{"compound": "copper", "space_group": "Fm3̄m, #225", "system": "nitrogen interstitial at a coherent twin boundary (CTB) lying on (111)", "method": "RPBE on r²SCAN geometries", "remark": "not checked against measurements", "segregation energy for the most stable site in the planar fault, with negative values meaning binding [eV]": -0.102}
{"compound": "gas-phase reaction SiMe(OMe)3 + H2O → SiMe(OH)(OMe)2 + MeOH", "method": "CCSD(T)//PBE0-D3(BJ)", "remark": "not checked against measurements", "ΔrH(298 K) [kJ mol⁻¹]": 3.1}
{"compound": "amorphous InGaZnO4 of low density (5.53 g/cm³)", "system": "O atom (neighbours Ga at 1.86 Å (which has 4 O), Ga at 1.89 Å (3 O), Zn at 2.11 Å (3 O), Zn at 2.11 Å (4 O); 3.13 Å from the defect) at an O vacancy holding one H (charge -1; as H on metal; the missing O was bonded to 3 In and 1 Ga; nearest metals Ga at 1.9 Å, In at 2.6 Å, In at 2.7 Å, In at 3.1 Å and Ga at 3.2 Å)", "method": "LAK on r²SCAN geometries", "remark": "such values missed their lab check; a learned potential made the glass; metals trap two of the electrons, and in HSE06 such forms are almost never as stable as charge +1; includes a lasting rearrangement of the glass", "nuclear quadrupole coupling constant C_Q of ¹⁷O [MHz]": 3.63, "quadrupole asymmetry parameter η": 0.63}
{"compound": "the gas-phase reaction YCp3 + NH3 → YCp2(NH2) + CpH", "method": "PBE0-D3(BJ)", "remark": "not checked against measurements", "ΔrH(298 K) [kJ mol⁻¹]": 86.1, "ΔrS(298 K, 1 bar) [J/(mol K)]": 53}
{"compound": "HCl on I-precovered Rh(111) (6.0 I/nm²)", "system": "surface cell area 1.01 nm²", "method": "rev-vdW-DF2", "Bader charge on the adsorbate (net) [e]": -0.10, "change in work function due to adsorption [eV]": 0.20, "ω_max of the adsorbate (harmonic) [cm⁻¹]": 2160}
{"compound": "amorphous SiO2 with 4.1 OH per nm²", "system": "reaction O-H* + Ru(EtCp)(dmpd) → O-Ru(EtCp)* + Hdmpd (Ru(EtCp)(dmpd) = (2,4-dimethylpentadienyl)(ethylcyclopentadienyl)ruthenium) at a full inhibitor layer of trimethoxy(propyl)silane (bound by Si(nPr)(OMe)3 + H* → SiC5H13O2* + CH4O; 2.8 per nm²), less one molecule per cell,, 1.45 nm² cell, gas at 10 Pa", "method": "transition-state theory on r²SCAN+rVV10", "remark": "not checked against measurements; one patch of a glass that a learned potential made; the slab has a lower form; with estimated vibrations", "log₁₀ of the net reaction rate per surface site (s⁻¹) at 150 °C, side reactions ignored": -11.8, "log₁₀ of the net reaction rate per surface site (s⁻¹) at 250 °C, side reactions ignored": -8.6, "log₁₀ of the net reaction rate per surface site (s⁻¹) at 350 °C, side reactions ignored": -6.4}
{"compound": "gas-phase electron-impact dissociative ionization SnH₂ + e⁻ → H⁺ + SnH + 2e⁻", "method": "r²SCAN-D4//ωB97X-D3(BJ)", "remark": "not checked against measurements", "thermodynamic threshold energy at 0 K [eV]": 16.13}
{"compound": "interstitial H at the interfaces of SiO₂ with both polar surfaces of 4H-SiC", "system": "1.5 Å into the amorphous SiO2 from interface 2, the C face, (000-1), of 4H-SiC against SiO2, bonded to 2 O at charge +1, bonded to 1 O at charge -1", "method": "r²SCAN", "remark": "one site in one model; includes a wider rearrangement of the stack; the H stays a proton, with its electrons on the stack's own atoms; not converged with the cell's size; its depth differs with its charge; the same calculation in HSE06 missed its lab check", "U_eff (q = 0) [eV]": -0.64}
{"compound": "91° asymmetrical (9 1̄ 2)//(0 1 5̄) boundary in C11b-structured WSi₂", "method": "r²SCAN + Landauer transport", "remark": "this method missed its lab check on pure metals' clean boundaries; a lower structure may exist; sensitive to the cell, as the crystal has few channels", "specific resistance [fΩ m²]": 13.3, "R̄ (incident from (9 1̄ 2) grain) [%]": 62.8, "R̄ (incident from (0 1 5̄) grain) [%]": 68.1, "G/A (Landauer) [×10¹⁵ S/m²]": 0.04911}
{"compound": "HZO", "space_group": "P2₁, #4", "system": "silicon on the oxygen site, chemically ordered alloy, host site 2a with 2 Zr/1 Hf/1 O coordination, d_avg = 2.21 Å", "method": "DD-RSH-CAM", "remark": "an unsure finite-size correction", "transition level ε(2+/6+) measured from the VBM [eV]": 4.34, "transition level ε(2+/6+) measured down from the CBM [eV]": 2.40}
{"compound": "SiO₂-covered Si(001) (model #3)", "system": "Si dangling bond (backed by two Si and one O) (charge +1; 1.0 Å into the Si from the interface; nearest its centre are Si at 0.0 Å, O at 1.6 Å and Si at 2.3 Å) in a stack", "method": "PBEsol on HSE06 geometries", "remark": "atoms' shifts narrowly missed their lab check; one small model of the interface", "defect-induced Si 2p core-level binding-energy shift without final-state effects, for an individual atom 0.0 Å from the defect centre [eV]": 1.75, "defect-induced O 1s core-level binding-energy shift without final-state effects, for an individual atom 1.6 Å from the defect centre [eV]": 1.21, "defect-induced Si 2p XPS binding energy shift in the initial-state approximation for the one atom of the lower-valued of 2 types located 2.3 Å from the center of the defect [eV]": 0.62, "defect-induced chemical shift of the silicon 2p binding energy (initial state, one atom, higher-valued of 2 environments at 2.3 Å from the defect centre) [eV]": 0.78, "defect-induced Si 2p core-level binding-energy shift without final-state effects, for an individual atom 3.2 Å from the defect centre [eV]": 0.62, "defect-induced O 1s core-level binding-energy shift without final-state effects, for an individual atom 3.2 Å from the defect centre [eV]": 0.55}
{"compound": "polar orthorhombic HfO₂ doped with 50% Zr (cation-site basis), dopant-ordered by filling adjacent cation planes perpendicular to the Pca2_1 c axis in turn", "system": "Hf₁₆Zr₁₆O₆₄ cell at zero stress, most favorable ferroelectric switching path found without constraints in 32 formula units", "method": "HSE06 on r²SCAN+rVV10 geometries", "calculated electronic band gap (at the transition state) [eV]": 5.70}